Simulation summary

AuC4N3 in Ima2 | r²SCAN+D3(BJ) (remark: doubtful: it relaxed to a cell whose proportions differ from the given one's by over 8%; without LO-TO splitting) | highest-frequency Γ mode without LO–TO splitting 2299 1/cm
Mg2SnGeSe6 in R3 | SevenNet-l3i5 (machine-learned potential) | bulk elastic modulus 53 GPa
GaAl4N2P3 in I-4m2, -1.6% biaxial strain in the (001) plane | PET-OMat-S (machine-learned potential) (remark: without LO-TO splitting) | highest-frequency Γ mode without LO–TO splitting 590 1/cm
CsAgSnCl6 in P312, applied [11-20]–[1-100] shear of +2.25% | r²SCAN0 | computed E_g^dir 4.358 eV